DFT results

r2SCAN+D3(BJ) gives CaSn3Zn2O6 in Cmm2 a V/N of 17.2 A^3/atom.